DFT results

crystal; symmetry; method; ⟨ħω_p⟩ [eV]
LuHf2Ru3Si3; Ima2; r2SCAN+rVV10, from the Fermi surface; 2.71
AlLaSi₅Sr₅; Amm2; r2SCAN, from the Fermi surface; 1.60
Cd₅PtTh₃; P6̄2m; r2SCAN, from the Fermi surface; 2.01
YPt2; Cmcm; r2SCAN, from the Fermi surface; 4.98
La3Cu4P4O2; I4/mmm; r2SCAN, from the Fermi surface; 2.69
ScZr3Cd4; I4/mmm; PBE, from the Fermi surface; 2.20
ordered Sr₀.₅Ca₀.₅Ga₃; I4̄m2; r2SCAN+rVV10, from the Fermi surface; 3.71
Au₂Cl₅Rb₂; P1̄; r2SCAN, from the Fermi surface; 2.11
CaCu5-type YFe5; P6/mmm; r2SCAN, from the Fermi surface; 4.23
AuCdLa; P6̄2m; r2SCAN+rVV10, from the Fermi surface; 3.71
I₃RuY₃; P2₁/m; r2SCAN+rVV10, from the Fermi surface; 0.85
CaInN; Cmcm; r2SCAN+rVV10, from the Fermi surface; 1.81